Simulation summary

Compound; System; Theory; Remark; Valence band maximum below the vacuum level [eV]
Ti₂N₂FBr; free-standing 2D crystal, +1% equibiaxial in-plane strain; DFT (PBEsol); doubtful; 6.56